r2SCAN+U predicts that CrTiTaO6 (P42nm) has a bulk modulus of 235 GPa.